Simulation summary

formula  symmetry  case  theory  remark  ¹⁹⁷Au isotropic hyperfine coupling constant [MHz]  dipolar part T of the ¹⁹⁷Au hyperfine coupling (A∥ = a_iso + 2T) [MHz]
C  Fd-3m  Au on C's site, charge 0, spin 3/2, about Td symmetry, nucleus: Au with 4 C at 1.91 Å, part of the defect and with the most spin  r2SCAN on HSE06 geometries  transition-metal guests' couplings missed their lab check; the orbital term is left out, and may be large  -89.1  0.00
zinc-blende SiGe  -  Au(Si), an ordered alloy, charge +1, spin 1, about C1 symmetry, nucleus: Au with 4 Ge at 2.49 to 2.53 Å, part of the defect and with the most spin  PBEsol on HSE06 geometries  transition-metal guests' couplings missed their lab check; the ground state is unsure; the orbital term is left out, and may be large  -11.1  -5.63
diamond cubic Si  #227  Au(Si)-Ge(Si) associate, charge +1, spin 1, about Cs symmetry, nucleus: Au with 3 Si at 2.43 Å and 1 Ge at 2.57 Å, part of the defect and with the most spin  PBEsol on HSE06 geometries  transition-metal guests' couplings missed their lab check; the ground state is unsure; the orbital term is left out, and may be large  -14.9  -7.78